First-principles data

We ran PBEsol on rhombohedral Ge3Si (R3m) and found that its theoretical widest gap in the density of states around E_F is 0.296 eV and its theoretical energy gap between occupied and unoccupied states is 0.296 eV. We ran B3LYP on Al3PAs2 (I-4m2) and found that its theoretical widest gap in the density of states around E_F is 2.793 eV and its theoretical energy gap between occupied and unoccupied states is 2.793 eV.